DFT results

[r2SCAN] rammelsbergite (NiAs2), (1 0 0) surface, terminated by As over Ni: work function = 4.83 eV